Calculated properties

- Mg5PdCu4 (space group P4/mmm, no. 123): SOGGA calculated energy gap 0.00 eV